DFT results

[r2SCAN] hexagonal CuSn (P6/mmm, hexagonal): formation energy = 0.12 eV per atom
[PBEsol] orthorhombic InNa3P2 (Ibam, orthorhombic): formation energy = -0.35 eV per atom